Simulation summary

formula & symmetry & system & method & remark & substitutional energy [eV] \\
\hline
Ni$_2$SiO$_4$ & Fd$\bar{3}$m, #227 & $\mathrm{Ag_{Si}}$, 1 out of 4 & optPBE-vdW & doubtful: it includes the strain energy of another functional's geometry & 7.17 \\